Calculated properties

Cr2NiAu (#123)
functional: PBEsol+SOC
density of states within about 0.4 eV of the Fermi level: 1.058 states/eV per atom
largest spin moment on one atom: 2.116 μB
largest orbital moment on one atom, in size: 0.005 μB

FeIn2S4 (#82), -1% (110) biaxial strain
functional: PET-OMat-S (machine-learned potential)
volume: 24.4 Å³/atom

BaLaCuS2Te (#63)
functional: PET-OMAD-S (machine-learned potential)
volume: 28.8 Å³/atom

Co4Pd3Pt2 (#12)
functional: PET-OMat-S (machine-learned potential)
lowest optical phonon at the zone centre (negative if imaginary): 97.49 cm⁻¹

V2CoIrSi2 (#115), -2% axial strain in the [110] direction
functional: PBEsol
energy relative to the unstrained cell: 3.796 meV/atom
uniaxial stress, positive in tension: -4.257 GPa

Na2LiSbS4 (#82)
functional: HSE06
computed band gap: 3.30 eV

C8H4Cl2N2 (#15), external pressure of 4 GPa
functional: r2SCAN+D3(BJ)
lowest optical phonon at the zone centre (negative if imaginary): 59.71 cm⁻¹

Cs2RbIrO6 (#225)
functional: SOGGA11-X
computed smallest direct gap: 3.239 eV